r²SCAN+rVV10 run on Ta5Nb2Co6 (R-3m), (10-11) facet, film thickness 4.2 Å finished: work function = 4.28 eV
DFT-LDA run on CuC4N2H4Cl2, Hg incorporated on the Cu sublattice in a sheet, 1 of 4 replaced (remark: doubtful: the run may have ended in a false, metastable or unconverged electronic or spin state) finished: work function = 5.21 eV
DFT (r2SCAN) run on ZrTiGeSi3 (C2), (100) facet, film thickness 8.7 Å finished: work function = 4.06 eV
DFT (PBEsol) run on SrZn2, film, in (10-11) orientation,, approx. thickness 14 Å, Ba instead of the outermost Sr finished: work function = 2.24 eV
r²SCAN+SOC run on WRu3 (I4/mmm), (100) facet, film thickness 5.7 Å finished: work function = 4.74 eV
rVV10 run on Sn2Te2Se (R-3m), ultrathin sheet, 1 monolayer finished: work function = 5.08 eV
DFT (r2SCAN) run on Y2PtGa2, film, in (010) orientation,, thickness: approx. 8 Å, indexing: ordered cell, substitution: Al for outermost Ga finished: work function = 3.84 eV
DFT (PBEsol) run on CoGa2Al6 (P-62m), (10-10) surface, 17.8 Å film finished: work function = 4.35 eV
DFT (PBEsol) run on Y3Au2Zn3 (Cmcm), (110) facet, film thickness 8.1 Å finished: work function = 3.49 eV
DFT (PBEsol) run on NbNi2Al (P4/mmm), (110) facet, film thickness 13.7 Å finished: work function = 4.47 eV
HSE03 run on Ba2Sr6Au (Fm-3m), (111) surface, 21.1 Å film finished: work function = 2.52 eV
DFT (r2SCAN) run on Au2InSn, film, in (100) orientation,, ~8 Å thick ({11-20} of the parent hexagonal lattice), outermost In replaced by Bi finished: work function = 4.43 eV
DFT (r2SCAN) run on Mn2FeAl3 (P4/mmm), (101) facet, film thickness 8.1 Å (remark: doubtful) finished: work function = 4.06 eV
HISS run on LaRh6In5 (Cmmm), (010) facet, film thickness 20.4 Å finished: work function = 4.57 eV
DFT-LDA run on TiSbSe4 (C2/m), ultrathin sheet, 1 monolayer finished: work function = 5.62 eV
BLYP run on PtAgBi2 (P-3m1), (10-10) facet, film thickness 3.8 Å (remark: doubtful) finished: work function = 4.00 eV
r²SCAN+D3(BJ) run on Nb3WSe8 (Cm), ultrathin sheet, 1 monolayer finished: work function = 5.57 eV
DFT-LDA run on Fe4CoAl2 (R-3m), (0001) facet, film thickness 17.3 Å finished: work function = 4.60 eV
BLYP run on YTaN2 (R-3m), (10-10) facet, film thickness 4.6 Å finished: work function = 2.75 eV
DFT (PBEsol) run on Zr5Fe4Co (P4/mmm), (101) facet, film thickness 9.2 Å finished: work function = 3.86 eV
DFT (r2SCAN) run on Sc3Pt2Ga3 (P-62m), (10-10) facet, film thickness 18.3 Å finished: work function = 3.68 eV
AM05 run on Ti2Au2C (R-3m), (10-11) surface, 7.9 Å film finished: work function = 3.38 eV
optB88-vdW run on Ba9Ga4 (I4/m), (001) surface, 8.4 Å film finished: work function = 2.48 eV
DFT (PBEsol) run on ScPd4As2 (P4_2/mnm), (001) facet, film thickness 4.0 Å finished: work function = 4.78 eV